{"compound": "RbBiF4", "space_group": "P2_1", "method": "HSE06 with spin-orbit coupling", "α_R (VBM, HSE06) [eV Å]": 0.10, "overall uniaxial spin fraction at the conduction band minimum in HSE06 [%]": 99, "difference between the minimum direct gap and the fundamental gap (HSE06+SOC) [eV]": 0.04, "overall proportion of VBM spin polarization along one axis from HSE06 [%]": 58, "valley splitting Δ_v of the valence band edge at the HSE06 level [meV]": 0.000}
{"compound": "CdAs2", "space_group": "I4_122", "method": "HSE06 with spin-orbit coupling", "α_R (VBM, HSE06) [eV Å]": 0.34, "overall uniaxial spin fraction at the conduction band minimum in HSE06 [%]": 86, "difference between the minimum direct gap and the fundamental gap (HSE06+SOC) [eV]": 0.58, "overall proportion of VBM spin polarization along one axis from HSE06 [%]": 95, "valley splitting Δ_v of the valence band edge at the HSE06 level [meV]": 0.000}
{"compound": "TlBiO2", "space_group": "Pm", "method": "HSE06 with spin-orbit coupling", "α_R (VBM, HSE06) [eV Å]": 0.07, "overall uniaxial spin fraction at the conduction band minimum in HSE06 [%]": 73, "difference between the minimum direct gap and the fundamental gap (HSE06+SOC) [eV]": 0.49, "overall proportion of VBM spin polarization along one axis from HSE06 [%]": 81, "valley splitting Δ_v of the valence band edge at the HSE06 level [meV]": 0.000}
{"compound": "PbGa2O4", "space_group": "Ama2", "method": "HSE06 with spin-orbit coupling", "α_R (VBM, HSE06) [eV Å]": 0.12, "overall uniaxial spin fraction at the conduction band minimum in HSE06 [%]": 100, "difference between the minimum direct gap and the fundamental gap (HSE06+SOC) [eV]": 0.09, "overall proportion of VBM spin polarization along one axis from HSE06 [%]": 67, "valley splitting Δ_v of the valence band edge at the HSE06 level [meV]": 0.000}
{"compound": "BiTeI", "space_group": "P3m1", "method": "HSE06 with spin-orbit coupling", "α_R (VBM, HSE06) [eV Å]": 3.08, "overall uniaxial spin fraction at the conduction band minimum in HSE06 [%]": 50, "difference between the minimum direct gap and the fundamental gap (HSE06+SOC) [eV]": 0.01, "overall proportion of VBM spin polarization along one axis from HSE06 [%]": 50, "valley splitting Δ_v of the valence band edge at the HSE06 level [meV]": 0.000}
{"compound": "Sb2TeSe2", "space_group": "R3m", "method": "HSE06 with spin-orbit coupling", "α_R (VBM, HSE06) [eV Å]": 2.07, "overall uniaxial spin fraction at the conduction band minimum in HSE06 [%]": 50, "difference between the minimum direct gap and the fundamental gap (HSE06+SOC) [eV]": 0.00, "overall proportion of VBM spin polarization along one axis from HSE06 [%]": 50, "valley splitting Δ_v of the valence band edge at the HSE06 level [meV]": 0.000}
{"compound": "Zn2Sn2SbP3", "space_group": "Pmm2", "method": "HSE06 with spin-orbit coupling", "α_R (VBM, HSE06) [eV Å]": 0.08, "overall uniaxial spin fraction at the conduction band minimum in HSE06 [%]": 90, "difference between the minimum direct gap and the fundamental gap (HSE06+SOC) [eV]": 0.17, "overall proportion of VBM spin polarization along one axis from HSE06 [%]": 65, "valley splitting Δ_v of the valence band edge at the HSE06 level [meV]": 0.000}
{"compound": "Li8N2Te", "space_group": "I41md", "method": "HSE06 with spin-orbit coupling", "α_R (VBM, HSE06) [eV Å]": 0.08, "difference between the minimum direct gap and the fundamental gap (HSE06+SOC) [eV]": 0.16, "overall proportion of VBM spin polarization along one axis from HSE06 [%]": 50, "valley splitting Δ_v of the valence band edge at the HSE06 level [meV]": 0.000}
{"compound": "Cd2IBr3", "space_group": "Pm", "method": "HSE06 with spin-orbit coupling", "α_R (VBM, HSE06) [eV Å]": 0.50, "overall uniaxial spin fraction at the conduction band minimum in HSE06 [%]": 53, "difference between the minimum direct gap and the fundamental gap (HSE06+SOC) [eV]": 0.00, "overall proportion of VBM spin polarization along one axis from HSE06 [%]": 87, "valley splitting Δ_v of the valence band edge at the HSE06 level [meV]": 0.000}
{"compound": "SbBrF2", "space_group": "Ama2", "method": "HSE06 with spin-orbit coupling", "α_R (VBM, HSE06) [eV Å]": 0.05, "overall uniaxial spin fraction at the conduction band minimum in HSE06 [%]": 99, "difference between the minimum direct gap and the fundamental gap (HSE06+SOC) [eV]": 0.11, "overall proportion of VBM spin polarization along one axis from HSE06 [%]": 65, "valley splitting Δ_v of the valence band edge at the HSE06 level [meV]": 0.000}
{"compound": "RbBiO2", "space_group": "Ima2", "method": "HSE06 with spin-orbit coupling", "α_R (VBM, HSE06) [eV Å]": 0.90, "overall uniaxial spin fraction at the conduction band minimum in HSE06 [%]": 86, "difference between the minimum direct gap and the fundamental gap (HSE06+SOC) [eV]": 0.01, "overall proportion of VBM spin polarization along one axis from HSE06 [%]": 72, "valley splitting Δ_v of the valence band edge at the HSE06 level [meV]": 0.000}
{"compound": "Ca2CdAs2", "space_group": "Cmc21", "method": "HSE06 with spin-orbit coupling", "α_R (VBM, HSE06) [eV Å]": 0.17, "difference between the minimum direct gap and the fundamental gap (HSE06+SOC) [eV]": 0.00, "overall proportion of VBM spin polarization along one axis from HSE06 [%]": 70, "valley splitting Δ_v of the valence band edge at the HSE06 level [meV]": 0.000}
{"compound": "AgHgGaTe3", "space_group": "Cm", "method": "HSE06 with spin-orbit coupling", "α_R (VBM, HSE06) [eV Å]": 1.17, "overall uniaxial spin fraction at the conduction band minimum in HSE06 [%]": 91, "difference between the minimum direct gap and the fundamental gap (HSE06+SOC) [eV]": 0.00, "overall proportion of VBM spin polarization along one axis from HSE06 [%]": 72, "valley splitting Δ_v of the valence band edge at the HSE06 level [meV]": 0.000}
{"compound": "CsBi3O4I2", "space_group": "Amm2", "method": "HSE06 with spin-orbit coupling", "α_R (VBM, HSE06) [eV Å]": 0.16, "overall uniaxial spin fraction at the conduction band minimum in HSE06 [%]": 51, "difference between the minimum direct gap and the fundamental gap (HSE06+SOC) [eV]": 0.23, "overall proportion of VBM spin polarization along one axis from HSE06 [%]": 89, "valley splitting Δ_v of the valence band edge at the HSE06 level [meV]": 0.000}
{"compound": "Zn3PIBr2", "space_group": "Pm", "method": "HSE06 with spin-orbit coupling", "α_R (VBM, HSE06) [eV Å]": 0.14, "overall uniaxial spin fraction at the conduction band minimum in HSE06 [%]": 53, "difference between the minimum direct gap and the fundamental gap (HSE06+SOC) [eV]": 0.00, "overall proportion of VBM spin polarization along one axis from HSE06 [%]": 99, "valley splitting Δ_v of the valence band edge at the HSE06 level [meV]": 0.000}
{"compound": "ZrPoTe2Cl6", "space_group": "P2", "method": "HSE06 with spin-orbit coupling", "α_R (VBM, HSE06) [eV Å]": 1.01, "overall uniaxial spin fraction at the conduction band minimum in HSE06 [%]": 81, "difference between the minimum direct gap and the fundamental gap (HSE06+SOC) [eV]": 0.06, "overall proportion of VBM spin polarization along one axis from HSE06 [%]": 81, "valley splitting Δ_v of the valence band edge at the HSE06 level [meV]": 0.000}